r2SCAN meta-GGA gives an O atom (bonded to 2 In and 1 Ga; 3.48 Å from the defect) at interstitial H (charge -1; as H on metal; nearest metals In at 1.8 Å, Ga at 2.8 Å, In at 3.1 Å, In at 3.1 Å and Zn at 3.2 Å) in reduced-density amorphous InGaZnO4 (ρ = 4.75 g cm⁻³) (remark: not checked against measurements; a learned potential made the glass; usually not the lowest form at this charge; without the cell's charged background, about 0.2 eV higher per unit of positive charge; with the core hole its sign may differ) an initial-state chemical shift of the O 1s binding energy from its mean in the defect-free film of -0.64 eV and an initial-state oxygen 1s core-electron binding energy minus that of the same atom without the defect of -0.16 eV.